Nb3Ru2Ir [Cmmm, orthorhombic] was studied in DFT (r2SCAN), where its Drude plasma energy ħΩ_p equals 5.96 eV, its rms band velocity at the Fermi level equals 4.36 ×10⁵ m/s, its ρλ equals 6.83 ×10⁻¹⁶ Ω m², its plasma frequency along the direction where it is lowest equals 5.67 eV, its Drude plasma energy (maximum over directions) equals 6.25 eV and its figure of merit ρλ along the optimal transport axis equals 6.15 ×10⁻¹⁶ Ω m².

ScNi2Au [P4/mmm, tetragonal] was studied in DFT (r2SCAN), where its Drude plasma energy ħΩ_p equals 2.77 eV, its rms band velocity at the Fermi level equals 4.69 ×10⁵ m/s, its ρλ equals 39.7 ×10⁻¹⁶ Ω m², its plasma frequency along the direction where it is lowest equals 2.49 eV, its Drude plasma energy (maximum over directions) equals 2.89 eV and its figure of merit ρλ along the optimal transport axis equals 34.2 ×10⁻¹⁶ Ω m².

Sc12Ni6Ge [Im-3, cubic] was studied in DFT (r2SCAN), where its Drude plasma energy ħΩ_p equals 1.58 eV, its rms band velocity at the Fermi level equals 1.20 ×10⁵ m/s, its ρλ equals 28.8 ×10⁻¹⁶ Ω m² and its current spin polarization equals 10 %.

Ti2Pd2GaAl [P-6m2, hexagonal] was studied in DFT (r2SCAN), where its Drude plasma energy ħΩ_p equals 2.62 eV, its rms band velocity at the Fermi level equals 2.85 ×10⁵ m/s, its ρλ equals 22.6 ×10⁻¹⁶ Ω m², its plasma frequency along the direction where it is lowest equals 2.58 eV, its Drude plasma energy (maximum over directions) equals 2.70 eV and its figure of merit ρλ along the optimal transport axis equals 19.9 ×10⁻¹⁶ Ω m².

Within DFT (r2SCAN), ZrIr2 [Fd-3m, cubic] is found to have a Drude plasma energy ħΩ_p of 4.95 eV, an rms band velocity at the Fermi level of 4.28 ×10⁵ m/s and a ρλ of 8.74 ×10⁻¹⁶ Ω m².

Mg2TaIr3 [Cmmm] was studied in DFT (r2SCAN), where its Drude plasma energy ħΩ_p equals 2.86 eV, its rms band velocity at the Fermi level equals 5.31 ×10⁵ m/s, its ρλ equals 36.1 ×10⁻¹⁶ Ω m², its plasma frequency along the direction where it is lowest equals 1.89 eV, its Drude plasma energy (maximum over directions) equals 3.25 eV and its figure of merit ρλ along the optimal transport axis equals 28.1 ×10⁻¹⁶ Ω m².

Within DFT (r2SCAN), CeMgGa [P-62m, hexagonal] is found to have a Drude plasma energy ħΩ_p of 0.93 eV, an rms band velocity at the Fermi level of 2.78 ×10⁵ m/s, a ρλ of 169 ×10⁻¹⁶ Ω m², a plasma frequency along the direction where it is lowest of 0.74 eV, a Drude plasma energy (maximum over directions) of 1.21 eV and a figure of merit ρλ along the optimal transport axis of 110 ×10⁻¹⁶ Ω m².

Within DFT (r2SCAN), TaV5W4 [P4/mmm] is found to have a Drude plasma energy ħΩ_p of 6.40 eV, an rms band velocity at the Fermi level of 4.73 ×10⁵ m/s, a ρλ of 6.22 ×10⁻¹⁶ Ω m², a plasma frequency along the direction where it is lowest of 5.10 eV, a Drude plasma energy (maximum over directions) of 6.96 eV and a figure of merit ρλ along the optimal transport axis of 5.16 ×10⁻¹⁶ Ω m².

Within r²SCAN+rVV10, Sr3Sb [Pnma, orthorhombic] is found to have a Drude plasma energy ħΩ_p of 0.84 eV, an rms band velocity at the Fermi level of 1.93 ×10⁵ m/s, a ρλ of 143 ×10⁻¹⁶ Ω m², a plasma frequency along the direction where it is lowest of 0.56 eV, a Drude plasma energy (maximum over directions) of 1.07 eV and a figure of merit ρλ along the optimal transport axis of 99.7 ×10⁻¹⁶ Ω m².

MgTiTa [P4/nmm] was studied in DFT (r2SCAN), where its Drude plasma energy ħΩ_p equals 3.57 eV, its rms band velocity at the Fermi level equals 3.46 ×10⁵ m/s, its ρλ equals 14.0 ×10⁻¹⁶ Ω m², its plasma frequency along the direction where it is lowest equals 2.73 eV, its Drude plasma energy (maximum over directions) equals 3.92 eV and its figure of merit ρλ along the optimal transport axis equals 11.5 ×10⁻¹⁶ Ω m².

Within DFT (r2SCAN), AcMg2In2 [I4/mmm, tetragonal] is found to have a Drude plasma energy ħΩ_p of 3.68 eV, an rms band velocity at the Fermi level of 6.65 ×10⁵ m/s, a ρλ of 26.5 ×10⁻¹⁶ Ω m², a plasma frequency along the direction where it is lowest of 2.98 eV, a Drude plasma energy (maximum over directions) of 3.99 eV and a figure of merit ρλ along the optimal transport axis of 24.2 ×10⁻¹⁶ Ω m².

Within DFT (r2SCAN), Ag4AuZn [Amm2] is found to have a Drude plasma energy ħΩ_p of 7.67 eV, an rms band velocity at the Fermi level of 11.7 ×10⁵ m/s, a ρλ of 10.4 ×10⁻¹⁶ Ω m², a plasma frequency along the direction where it is lowest of 7.14 eV, a Drude plasma energy (maximum over directions) of 8.17 eV and a figure of merit ρλ along the optimal transport axis of 9.73 ×10⁻¹⁶ Ω m².